Computed values

Formula & System & Functional & Remark & Lower limit of log10 of the uptake rate on TiN(100) over that on SiO2 (250 °C) & Upper limit of log10 of the uptake rate on TiN(100) over that on SiO2 (250 °C) \\
\hline
bare TiN(100) against amorphous SiO2 terminated by 4.1 OH per nm² & initial uptake of WF6 after the inhibitor (dimethylamino)trimethylsilane (100 Pa; a layer with a one-molecule gap in each cell wherever it stays), precursor at 10 Pa & transition-state theory on r²SCAN+rVV10 (no better than guessing on published processes) & this method missed its lab check on sticking probabilities; first steps on ideal surfaces, not a film's selectivity; one patch of a glass that a learned potential made; the limits are for a further step that takes 1 s or no time; the slab has a lower form; this approach missed its lab check on selectivity & 7.1 & 9.8 \\